First-principles data

According to the study of adsorption in HSE06+D4 (starting from r²SCAN's structures), a (010) slab of orthorhombic NiY3 (space group Pnma) has an adsorption energy of hydrogen from HSE06 with the D4 dispersion correction of -1.31 eV and an E_ads(H) − E_ads(CO) (HSE06+D4) of 1.80 eV.
At the a hydrogen-like model (on r²SCAN+rVV10's band mass) level, the As_Te defect in monoclinic ZnCd2Te3 (space group Cc) (remark: a hydrogen-like estimate) shows an acceptor charge transition level referenced to the VBM of 0.05 eV and a distance of the deepest charge transition level from the closer band edge of 0.05 eV.
According to r2SCAN, monoclinic Zr5LaN4 (space group C2/m) has an E_f of -1.40 eV per atom.
According to r2SCAN, orthorhombic Ni3W (space group Pmmn) has a net magnetization of 0.00 μB/atom.
According to r2SCAN, tetragonal GaAg6Mg3 (space group P4mm) has a bulk modulus of 79 GPa.
At the r2SCAN level, orthorhombic PtSi2 (space group Pnnm) shows a r2SCAN square-wire resistivity ρ (w = 8 nm, T = 300 K) of 27.2 micro-ohm cm.
According to r2SCAN, monoclinic Ru6V5Ge (space group P2/m) has a net magnetization of 0.00 μB/atom.
At the HSE06 level, tetragonal GaKTe2 (space group I-42d) shows a calculated direct gap Eg^dir of 2.13 eV.